Simulation summary

We ran DFT-r2SCAN on an O atom (neighbours Zn at 1.90 Å (which has 4 O), Zn at 1.93 Å (4 O), Zn at 2.02 Å (4 O), Zn at 2.15 Å (5 O); 2.83 Å from the defect) at interstitial H (charge -1; as H on metal; nearest metals Zn at 1.6 Å, Zn at 1.8 Å, Zn at 2.2 Å, Zn at 3.3 Å and Zn at 3.3 Å) in amorphous InZnO_x (In/Zn = 1/5) (remark: not checked against measurements; a learned potential made the glass; usually not the lowest form at this charge; includes a lasting rearrangement of the glass; without the cell's charged background, about 0.2 eV higher per unit of positive charge; with the core hole its sign may differ) and found that its initial-state oxygen 1s core-electron binding energy minus its mean value in the film without defects is -0.45 eV and its initial-state O 1s core-level binding energy shift relative to the same atom in the defect-free structure is -0.49 eV.

When wurtzite-structure AlN with 6.25% cation-site occupancy by hafnium and 2.08% charge-compensating metal-site vacancies (Al₄₄Hf₃N₄₈ SQS (one configuration), (0001) film strained biaxially by +1%, homogeneous +P to -P or reverse switching through the layered hexagonal structure) is calculated with r2SCAN+rVV10 (remark: this method missed its lab check; real films switch at far lower fields), the forward intrinsic coercive field (maximum-slope estimate from the switching path) is 25.7 MV/cm and the Ec (intrinsic, max. path slope, backward) is 25.8 MV/cm.

We ran harmonic transition-state theory on rev-vdW-DF2 on the reaction CH2CNH* → CH2CN* + H* on Al/Ru-terminated RuAl(110) (remark: this method missed its lab check on barriers) and found that its log10 kf(200 °C) in s⁻¹ is 1.2, its log10 kf(300 °C) in s⁻¹ is 3.4, its log10 kf(400 °C) in s⁻¹ is 4.9, its log10 of the site-normalized backward rate constant in s⁻¹ at unit coverages, 300 °C is 1.8 and its log10 of the reaction probability per incident gas molecule at 300 °C is 0.0.

We ran LAK on r2SCAN geometries on a Zn atom (bonded to 4 O; 3.66 Å from the defect) at interstitial H (charge +1; as a hydroxyl; nearest metals Ga at 2.5 Å, Zn at 2.5 Å, Zn at 2.6 Å, In at 2.8 Å and Ga at 3.0 Å) in amorphous phase of In-Ga-Zn-O with 1:2:1 cation stoichiometry (remark: such values missed their lab check; a learned potential made the glass) and found that its ⁶⁷Zn NQCC (C_Q) is 11.9 MHz.

We ran LDA on r2SCAN+rVV10 geometries on V_O at the 180° (010) domain wall in orthorhombic Pca2_1 HfO₂ (with the tetragonal pattern kept and the polar layers in register, at -1% biaxial strain across the polar axis, charge 0, defect at (0.25, 0.25, 0.25) of the non-polar parent's cell, 4-fold O site, one defect per 53 Å² of wall, wall moving with oxygen staying in its cation tetrahedron) (remark: not checked against measurements) and found that its overall activation energy for the domain wall to cross the defect, easier direction is 0.214 eV and its overall migration barrier of the domain wall past the defect in the harder direction is 0.214 eV.

When a substitutional Ir impurity at the Al site in w-AlN (charge 0, spin 1, about C3v symmetry, nucleus: N with 4 Al at 1.87 to 1.90 Å, 4.79 Å from the atom with the most spin, mean of 6 alike) is calculated with PBEsol on HSE06 geometries, the a_iso(¹⁴N) is 1.46 MHz, the ¹⁴N dipolar HFCC A_dip (A∥ = A_iso + 2A_dip) is 0.36 MHz, the ¹⁴N quadrupole coupling constant e²qQ/h is -0.24 MHz and the site spin magnetisation (Voronoi-cell integration) is 0.012 electrons.

We ran RPBE ΔSCF on r2SCAN+rVV10 geometries on a C atom (bonded to O and 2 C; one of 2 alike) of intact adsorbed Ru(acac)3 on bare Mo(110) surface (at a coverage of 0.65/nm²) (remark: not checked against measurements; partly dissociated, with a bond stretched by over 18%; at best metastable, as a reacted form is lower; a charge-transfer final state, so the main line may lie higher) and found that its C 1s BE shift from C with 4 bonded H neighbors in CH₄ vapor (WF of the adsorbate-free surface added) is -0.56 eV.

When Al(C₂H₅)I₂(ads) → Al(C₂H₅)I(ads) + I(ads) on Al/Cu-terminated θ-CuAl₂(101) is calculated with r2SCAN+rVV10//rev-vdW-DF2 (remark: this method puts whole depositions too far uphill), the ΔEr (each adsorbed species calculated separately) is -0.12 eV.

When an O atom (bonded to 3 In and 1 Zn; 3.46 Å from the defect) at an O vacancy with one H 3.3 Å away (charge -1; as H on metal; the missing O was bonded to 3 In and 1 Zn; the metals nearest to the vacant site are In at 1.8 Å, In at 1.9 Å, In at 2.0 Å, In at 3.4 Å and In at 3.5 Å) in amorphous InZnO_x (In/Zn = 2/1) is calculated with DFT-r2SCAN (remark: such values missed their lab check; a learned potential made the glass; metals trap two of the electrons, and in HSE06 such forms are almost never as stable as charge +1), the nuclear quadrupole coupling constant C_Q of ¹⁷O is 2.29 MHz and the ηQ is 0.36.

We ran RPBE on r2SCAN+rVV10 geometries on isolated Mo atom on substrate-free 1T-PtS₂ single layer with a cross-layer S vacancy pair on nearest-neighbour top and bottom sites (remark: not checked against measurements; the empty opening is metastable; assumes that the spin changes freely; leaving the opening costs more; at its deepest site the atom has taken the place of one Pt, which it pushed off; a lower state that displaces an atom of the sheet isn't counted) and found that its trans-sheet penetration energy barrier measured from the deepest adsorption or binding site is 1.50 eV.

We ran PBEsol ΔSCF on r2SCAN geometries on a defect pair of a substitutional N impurity at the O site and a substitutional Zr impurity at the La site in hexagonal La₂O₃ (charge -2, on the O site with 6 La at 2.73 Å, atom: Zr with 1 N at 2.09 Å and 4 O at 2.09 to 2.41 Å, part of the defect) (remark: such values missed their lab check, which had only other elements) and found that its Zr 3d core-level shift with respect to Zr_La in the +1 charge state is -2.14 eV.

We ran HSE06 on r2SCAN geometries on an O atom (bonded to 1 In, 1 Ga and 1 Zn; 3.58 Å from the defect) at an O vacancy (charge +2; the missing O was bonded to 2 In and 2 Zn; nearest metals Zn at 2.4 Å, In at 2.6 Å, Zn at 2.6 Å, In at 2.7 Å and In at 3.3 Å) in amorphous phase of In-Ga-Zn-O with 5:1:3 cation stoichiometry (remark: such values missed their lab check; a learned potential made the glass; includes a lasting rearrangement of the glass) and found that its nuclear quadrupole coupling constant C_Q of ¹⁷O is 4.34 MHz.

We ran harmonic transition-state theory on optB88-vdW//rev-vdW-DF2 on the reaction CH3CH2I* → C2H5* + I* on Ir(111) precovered with 7.8 Cl per nm² (1.03 nm² cell) (remark: the same calculation in rev-vdW-DF2 missed its lab check on clean surfaces' barriers; the barrier may be too high, as the path starts above the reactants' lowest state; the layer rearranges into a higher form than its reference, and a lower one may exist; the search may have missed a lower arrangement of the layer; a lower path, on which other bonds change too, may exist) and found that its log10 kf(200 °C) in s⁻¹ is -4.4, its log10 kf(300 °C) in s⁻¹ is -1.3, its log10 kf(400 °C) in s⁻¹ is 0.8 and its log10 of the reactive sticking coefficient at 300 °C, neglecting site blocking by the layer is -13.9.

We ran rev-vdW-DF2 on Si-terminated TaSi₂(101̄2) with one Ta atom 0.8 Å below the surface replaced by Ir and found that its Δz of Ir from the topmost clean-surface atoms (positive outward) is -1.06 angstrom, its Δr(Ir) relative to the lattice site is 0.28 angstrom, its closest iridium–silicon contact distance is 2.41 angstrom, its closest iridium–tantalum contact distance is 3.00 angstrom, its atoms-in-molecules (AIM) charge of iridium is -1.33 e and its maximum atomic displacement d_max in the host is 0.23 angstrom.

We ran PBEsol ΔSCF on r2SCAN+rVV10 geometries on a C atom (in CH4GaO; bonded to 3 H and Ga) of the adsorbed product of the step O-GaMe2* + H2O → O-GaMe(OH)* + CH4 (earlier: GaMe3 binds at O-H and loses Me as CH4) on hydroxyl-terminated beta-Ga₂O₃ (010) surface carrying 5.8 OH/nm² at terminal sites and 5.8 OH/nm² at bridging sites (at a coverage of 0.73/nm²) (remark: its lab check passed, but had no case like this; the product may have lower forms) and found that its C 1s core-level binding energy (CLBE, from the surface's pre-adsorption vacuum level, aligned to one measured peak) is 289.47 eV.

When a vacancy of O in wurtzite BeO (P63mc) (net spin 1 μB at charge -3 and 0 μB at charge -4, in a metastable form at charge -3) is calculated with DFT-HSE06 (remark: one charge is never the lowest (negative U); the same atoms are lower as another defect; an unsure charge correction), the (3−/4−) thermodynamic transition level above the valence band edge is 8.67 eV and the (3−/4−) thermodynamic transition level below the conduction band edge is 0.89 eV.

We ran DFT-r2SCAN on Sb-substituted diamond (Fd-3m, Sb/(Sb+C) = 3.12%, Sb content 5.5×10²¹ cm⁻³) (neutral dopants in a periodic supercell, undoped r2SCAN lattice parameters, without SOC) (remark: not checked against measurements) and found that its Ev(doped) − Ev(undoped) for the lowest sublevel of the split edge is -2.005 eV, its share of the valence-band-edge spectral weight in the lowest split level is 11 %, its shift caused by doping in the second lowest of the levels split from the top of the valence band is 0.254 eV and its Bloch spectral weight of the second level of the split VBM in order of increasing energy is 81 %.

We ran DFT-r2SCAN on the 12 O atoms (those within 4 Å of the defect) at an O vacancy (charge +2; the missing O was bonded to 2 Ga and 1 Zn; nearest metals Ga at 2.1 Å, Zn at 2.6 Å, Zn at 3.0 Å, Ga at 3.3 Å and Zn at 3.4 Å) in amorphous GaZnO_x (Ga/Zn = 1/5) (remark: not checked against measurements; a learned potential made the glass; without the cell's charged background, about 0.2 eV higher per unit of positive charge) and found that its average initial-state O 1s core-level binding energy shift relative to the same atoms in the defect-free structure is 0.32 eV.

We ran r2SCAN+rVV10 on the band of the O-H stretch of OH bonded to Hf and Si (one mode per cell) at the reacting site before the step Hf-O-H* + AlMe3 → Hf-O-AlMe2* + CH4 (earlier: HfCl4 binds at O-H and loses Cl as HCl, then H2O replaces the grafted group's Cl with OH, releasing HCl (three times)) on α-cristobalite SiO2(101) with 4.9 single silanols per nm² (1.6 nm² cell) (remark: such values missed their lab check in r2SCAN+rVV10) and found that its band position (harmonic approximation) is 3693 cm-1, its Morse estimate of the anharmonic vibrational wave number is 3501 cm-1 and its vibrational wavenumber in the harmonic approximation with hydrogen exchanged for deuterium is 2688 cm-1.

When CoSi₂ (No. 225) (fluorite structure, uniaxial tension along [211], all other stress components relaxed) is calculated with DFT-r2SCAN (remark: past the first instability in r2SCAN), the dilatation at 10% applied strain in tension is 3.5 %, the dilatation at 11.2% applied strain in tension is 3.9 %, the dilatation at 11.9% applied strain in tension is 4.0 %, the dilatation at 12.5% applied strain in tension is 4.2 %, the dilatation at 13.8% applied strain in tension is 4.8 % and the dilatation at 15% applied strain in tension is 5.5 %.

When an In atom (bonded to 7 O; to 6 O without the defect; 3.39 Å from the defect) at interstitial H (charge +1; as a hydroxyl; nearest metals Ga at 2.5 Å, In at 2.6 Å, In at 2.8 Å, In at 2.8 Å and In at 3.1 Å) in amorphous phase of In-Ga-Zn-O with 2:3:1 cation stoichiometry is calculated with HSE06 on r2SCAN geometries (remark: such values missed their lab check, which had only other elements; a learned potential made the glass), the indium-115 quadrupolar coupling C_Q is 164 MHz.

We ran HSE06 on r2SCAN geometries on Ga-site-doped GaN (P63mc, [Hf]/([Hf]+[Ga]) = 2.78%, N_Hf = 1.2×10²¹ cm⁻³) (neutral dopants in a periodic supercell, undoped r2SCAN lattice parameters, without SOC) (remark: not checked against measurements) and found that its free-electron count per dopant is 1 and its calculated undoped host band gap is 3.199 eV.

We ran harmonic transition-state theory on rev-vdW-DF2 on the reaction Ti(N(CH3)2)2Cl2* → Ti(CH3NCH2)(N(CH3)2)Cl2* + H* on Si-terminated C54-TiSi2(111) precovered with 7.3 CH3 per nm² (lateral cell area: 1.36 nm²) (remark: this method missed its lab check on clean surfaces' barriers; the layer has a lower arrangement that the search missed; the surface itself rearranges; counts from the reactant's rearranged layer; may include a further rebuilding of the surface; may be too fast, as any rise to the separated fragments isn't counted) and found that its log10 of the reactive sticking coefficient at 300 °C, neglecting site blocking by the layer is -14.4.

When an O atom (of a hydroxyl; neighbours Ga at 1.84 Å (which has 4 O), In at 2.12 Å (5 O); H at 1.004 Å; 1.0 Å from the defect) at interstitial H (charge +1; as a hydroxyl; nearest metals Ga at 2.4 Å, In at 2.6 Å, Zn at 2.7 Å, Zn at 2.7 Å and Ga at 2.9 Å) in amorphous InGaZnO4 (cooled at 3 K/ps) (1 eV broadening, energy scale calibrated to ZnO's measured peak) is calculated with LAK with a full core hole on r2SCAN geometries (remark: not checked against measurements; a learned potential made the glass), the σ_peak (O K-edge absorption, 1st of 2 peaks) is 0.97 Mb and the O K-edge absorption cross section at the 2nd of 2 peaks is 1.24 Mb.

We ran HSE06 on r2SCAN geometries on an O atom (bonded to 2 In and 3 Zn; 2.53 Å from the defect) at interstitial H (charge -1; as H on metal; nearest metals Zn at 1.6 Å, In at 1.9 Å, Zn at 2.1 Å, Zn at 2.6 Å and Zn at 3.2 Å) in amorphous InZnO_x (In/Zn = 1/2) (remark: such values missed their lab check; a learned potential made the glass; usually not the lowest form at this charge) and found that its nuclear quadrupole coupling constant C_Q of ¹⁷O is 1.28 MHz.

We ran DD-r2SCAN on a defect pair of a substitutional Ge impurity at the Si site and a substitutional Hf impurity at the Si site in β-Si₃N₄ (lowest-energy structure taken separately for each charge) (remark: the pair may not be bound; not checked against measurements) and found that its relaxation volume in charge state 0 is 15.9 Å3, its strain derivative of the formation energy in charge state 0 under tensile biaxial strain in the (001) plane is -349 meV/%, its dE_f/dε for uniaxial stress ∥ [100] (ε > 0 in tension, q = 0, min. over orientations) is -156 meV/% and its rate of change of the formation energy with uniaxial-stress tensile strain along [100], q = 0, highest value over orientations is -72 meV/%.

We ran ωB97M-V/SMD//B3LYP-D4 on the second transition state in the aqueous cleavage of the Si-H bond of Si(SiH3)F2-H (a cluster model of silicon) by water (helped by NH3) (3 further explicit waters, etchant at 1 mol/L, associative path; at this point: Si-H breaks and H transfer) and found that its Si-H Wiberg bond order (bond to the leaving group) is 0.25, its intrinsic atomic orbital (IAO) charge on the Si center is 1.52 e and its IAO partial charge of the leaving hydrogen atom is -0.29 e.

When grain boundary diffusion of Pt along the Σ5 (310)[001] symmetric tilt grain boundary in fcc Rh is calculated with RPBE (remark: the same calculation in r2SCAN missed its lab check), the activation energy for diffusion along [13̄0] (including any defect formation energy) is 1.51 eV.

We ran DFT-r2SCAN on migration of the Ti interstitial in cubic Y₂O₃ (No. 206) (path: the lowest for long-range travel, charge +4) (remark: depends on the cell's size; not checked against measurements) and found that its lowest principal component of the activation elastic dipole tensor, transition state minus the orientation average of the ground state (positive if the crystal expands) is -15.4 eV, its middle principal value of the elastic dipole difference between the transition state and the orientational average of the ground state, positive for expansion is -1.0 eV and its largest eigenvalue of ΔPij = Pij(saddle) − ⟨Pij(ground state)⟩ averaged over orientations (positive for lattice expansion) is 12.6 eV.

We ran LC-ωPBE-D3(BJ)/SMD//B3LYP-D4 on the aqueous cleavage of the Sn-O bond of Sn(OH)3-OIn(OH)2(H2O) (a cluster model of an oxide of In, Ga, Zn or Sn, such as IGZO or ITO) by water (hydrolyzed in pure water, 3 more waters included explicitly) (remark: this method missed its lab check; includes the metal's uptake of water; the metal may hold too few waters; forms with a further bridge, which can be much lower, were left out) and found that its ΔG(separated reactants → TS) at 25 °C for Sn–O rupture is -45.0 kJ/mol and its Gibbs free energy change from the separated reactants to the product complex at 25 °C is -63.0 kJ/mol.

We ran DFT-r2SCAN on substitutional As on the Si site at the 90° Shockley partial dislocation in Si (No. 227) (Burgers vector 1/6⟨112⟩, line along ⟨110⟩, glide plane (111), core structure: glide set, with the single-period reconstruction, one defect per 15.4 Å of line) (remark: this method missed its lab check) and found that its defect–dislocation interaction energy, attraction counted as positive, Fermi energy 0.08 eV above the valence band edge is 0.15 eV and its defect–dislocation interaction energy, attraction counted as positive, Fermi energy 0.59 eV above the valence band edge is 0.39 eV.

When a Ga atom (bonded to 4 O; 3.47 Å from the defect) at an O vacancy holding one H (charge +1; as H on metal; the missing O was bonded to 2 Ga and 1 Zn; nearest metals Ga at 1.7 Å, Zn at 2.1 Å, Ga at 2.4 Å, Zn at 3.5 Å and Zn at 3.6 Å) in amorphous phase of In-Ga-Zn-O with 1:1:2 cation stoichiometry is calculated with HSE06 on r2SCAN geometries (remark: such values missed their lab check; a learned potential made the glass), the ⁷¹Ga quadrupolar coupling constant C_Q is 13.1 MHz.